Calculated properties

* Mn3Rh12Ir in P4/mmm: r2SCAN magnetic moment 0.00 μ_B/atom
* Y₆NiTe₂ in P6̄2m: r2SCAN+rVV10 orbital-resolved DOS at EF for Y 4d (eV⁻¹ per Y atom) 0.83, orbital-resolved DOS at EF for Ni 3d (eV⁻¹ per Ni atom) 0.32, orbital-resolved DOS at EF for Te 5s (eV⁻¹ per Te atom) 0.005, orbital-resolved DOS at EF for Te 5p (eV⁻¹ per Te atom) 0.046
* divanadium hydride in C2/m: r2SCAN interband imaginary permittivity ε″ at 0.5 eV 38, interband imaginary permittivity ε″ at 0.75 eV 27, interband imaginary permittivity ε″ at 1 eV 27, interband imaginary permittivity ε″ at 1.25 eV 28, interband imaginary permittivity ε″ at 1.5 eV 28, interband imaginary permittivity ε″ at 2 eV 24
* AuGaSi in C2/m: HSE06 theoretical bandgap 0.00 eV
* TaBr₂F₂ in Immm: r2SCAN+rVV10 c-axis hole effective mass 2.2 mₑ, hole effective mass along [100] 4.5 mₑ
* Ba₆Ga₅O in R3̄c: r2SCAN orbital-resolved DOS at EF for Ba 5d (eV⁻¹ per Ba atom) 0.46, orbital-resolved DOS at EF for Ga 4s (eV⁻¹ per Ga atom) 0.013, orbital-resolved DOS at EF for Ga 4p (eV⁻¹ per Ga atom) 0.32, orbital-resolved DOS at EF for O 2p (eV⁻¹ per O atom) 0.026
* Y₂RhSb in P2₁/m: r2SCAN interband imaginary permittivity ε″ at 3 eV 12, interband imaginary permittivity ε″ at 5 eV 9.2
* C₁₃H₁₂FNO₄ in P1̄: r2SCAN+rVV10 effective mass of electrons 4.90 mₑ
* KSeH in R3m: r2SCAN+rVV10 shifted to the HSE06 gap no(589 nm) 1.83, RI at 589 nm (along c) 1.84
* Ba₂IrZn₂ in C2/m: r2SCAN interband imaginary permittivity ε″ at 0.5 eV 42, interband imaginary permittivity ε″ at 0.75 eV 34, interband imaginary permittivity ε″ at 1 eV 22, interband imaginary permittivity ε″ at 1.25 eV 18, interband imaginary permittivity ε″ at 1.5 eV 18, interband imaginary permittivity ε″ at 2 eV 15
* UGa₂ in P6/mmm: r2SCAN orbital-resolved DOS at EF for U 6d (eV⁻¹ per U atom) 0.59, orbital-resolved DOS at EF for U 5f (eV⁻¹ per U atom) 0.99, orbital-resolved DOS at EF for Ga 4s (eV⁻¹ per Ga atom) 0.007, orbital-resolved DOS at EF for Ga 4p (eV⁻¹ per Ga atom) 0.15
* HfVSi2O7 in C2: r2SCAN+U shifted to the HSE06 gap refractive index (589 nm, 4° from c) 1.78, nb(589 nm) 1.84, index of refraction at 589 nm approximately perpendicular to the bc-plane 1.84